[GGA-PBE] InScY2N4 [Cm, monoclinic]: lowest zone-center optical phonon frequency (negative if imaginary) = 102.2 cm^-1
[GGA-PBEsol] ordered Cd0.2Zn0.8S [R3m, rhombohedral]: lowest zone-center optical phonon frequency (negative if imaginary) = 37.90 cm^-1
[PET-OMat-S+D3(BJ) (machine-learned potential)] Sn2Pt2S7Se [Cm]: lowest zone-center optical phonon frequency (negative if imaginary) = 42.77 cm^-1
[GGA-PBE] PdIr [P4/mmm, tetragonal]: lowest zone-center optical phonon frequency (negative if imaginary) = 150.1 cm^-1
[PET-OMAD-S (machine-learned potential)] MoIrO5 [Amm2, orthorhombic]: lowest zone-center optical phonon frequency (negative if imaginary) = 86.65 cm^-1
[GGA-PBE] AgCuCl2 [P3m1]: lowest zone-center optical phonon frequency (negative if imaginary) = 23.17 cm^-1
[GGA-PBE] MoCrAl [I4mm] (remark: doubtful): lowest zone-center optical phonon frequency (negative if imaginary) = 179.0 cm^-1
[GGA-PBE] In3Ag2Au3Pd4 [Imm2, orthorhombic]: lowest zone-center optical phonon frequency (negative if imaginary) = 54.37 cm^-1